DFT results

| formula | symmetry | method | electronic density of states near the Fermi level (within about 0.4 eV) [states/eV per atom] | spin polarization around the Fermi energy [%] |
|---|---|---|---|---|
| CoGaRuZr | P4/nmm | OFR2 | 0.460 | 3.16 |